DFT results

Task: estimate the DFT-PBEsol result for polar orthorhombic (space group No. 29) Hf0.5Zr0.5O2 co-substituted with Al (6.25% of cation sites) and Ti (3.12% of cation sites) plus compensating O-site vacancies (1.56% of O sites) (stress-free, one quasi-random Zr15Hf14Al2TiO63 cell, single domain, axis 1 the long one and 3 along the polarization as counted from fluorite) (remark: not checked against measurements).
Answer: thin-film piezoelectric coefficient d33,f along c, substrate-clamped -3.64 pm/V